Formula, Space group, Case, Theory, Remark, Surface energy [J/m2], measured
MoPt, #51, "(001) face, t_film = 9.8 Å", EAM (force field), -, 2.06, -
β-Sn₃N₄, #176, "(0001) face, t_film = 5.2 Å", LAK, doubtful: it includes the strain energy of another functional's geometry, 1.91, -
Fe₂CoNi, #63, "(001) face, t_film = 6.1 Å", PBEsol, -, 2.39, -
L10 PdZn, P4/mmm, "(101) surface, 8.9 Å film", PBE, -, 1.12, -
Na6SiTe, P-6m2, "(11-20) surface, 5.3 Å film", LDA, doubtful: it includes the strain energy of another functional's geometry, 0.26, -
beta-CsCrCl₃, -, "(010) face, t_film = 7.1 Å", PBEsol, not the ground state, 0.15, -
ScGaAlN3, Imm2, "(010) surface, 8.8 Å film", PBE, -, 0.91, -
Zr₂SiGe, #11, "(010) face, t_film = 7.7 Å", PET-OMAD-S (machine-learned potential), -, 1.82, -
Y₂Sc₃N₅, #71, "(010) face, t_film = 7.0 Å", PBE, -, 1.05, -
rutile SnO2, P42/mnm, "(001) surface, 6.4 Å film", rigid-ion Morse (force field), -, 2.42, -
brookite TiO₂, -, "(010) face, t_film = 4.6 Å", rigid-ion Morse (force field), -, 1.72, "TiO2 (brookite, Pbca): mean surface energy = 1 J/m² (calorimetry)"
NbSiC2, R3m, "(11-20) surface, 4.8 Å film", PET-OMAD-S (machine-learned potential), -, 1.99, -
PdNi₂, #164, "(11-20) face, t_film = 5.3 Å", PET-OMat-S (machine-learned potential), -, 1.90, -
HfTiO₄, #12, "(100) face, t_film = 6.0 Å", r²SCAN, doubtful: it includes the strain energy of another functional's geometry, 0.72, -
orthorhombic MoB, -, "(001) face, t_film = 9.2 Å", CHGNet 0.3.0 (machine-learned potential), -, 2.09, -
γ-CuCl, -, "(110) face, t_film = 13.1 Å", PBEsol, -, -0.06, -
Co₂Ni, #164, "(0001) face, t_film = 12.0 Å", r²SCAN, doubtful: it includes the strain energy of another functional's geometry, 2.47, -
Ti₂CN, #166, "(11-20) face, t_film = 6.0 Å", r²SCAN, doubtful: it includes the strain energy of another functional's geometry, 3.45, -
Na3Bi, Fm-3m, "(110) surface, 8.1 Å film", PET-OMAD-S (machine-learned potential), -, 0.37, -
α-GeTe, R3m, "(11-20) surface, 8.4 Å film", r²SCAN, doubtful: it includes the strain energy of another functional's geometry, 0.25, -
Y3Au2, P4/mbm, "(100) surface, 4.0 Å film", r²SCAN, doubtful: it includes the strain energy of another functional's geometry, 1.26, -
demicheleite-(I) (BiSI), Pnma, "(010) surface, 4.2 Å film", r²SCAN, -, 0.18, -
RbLuSe₂, #166, "(11-20) face, t_film = 8.3 Å", MACE-MPA-0 (machine-learned potential), -, 0.48, -
IrPtSi2, Pmc21, "(010) surface, 12.2 Å film", PET-OMAD-S (machine-learned potential), -, 2.35, -